ωB97X-D3(BJ) predicts that gaseous LuMe3⁻ (doublet, anion of: trimethyllutetium) has a Lu–C distance (center to ligand) of 2.340 Å and an angle C-Lu-C of 106 °.